gas-phase reaction Ni(allyl)2 → Ni(allyl) + allyl by a collision-limit estimate on PBE0-D3(BJ) (remark: not checked against measurements) -> upper limit of log10 k∞ (k∞ in s⁻¹) at 200 °C -14.9, upper limit of log10 k∞ (k∞ in s⁻¹) at 300 °C -8.7, upper limit of log10 k∞ (k∞ in s⁻¹) at 400 °C -4.5
gas-phase reaction Cu(nacnac)(SMe2) → Cu(nacnac) + Me2S, nacnac: N,N'-dimethyl-2,4-pentanediiminato by a collision-limit estimate on PBE0-D3(BJ) (remark: not checked against measurements) -> upper limit of log10 k∞ (k∞ in s⁻¹) at 200 °C 7.1, upper limit of log10 k∞ (k∞ in s⁻¹) at 300 °C 9.0, upper limit of log10 k∞ (k∞ in s⁻¹) at 400 °C 10.4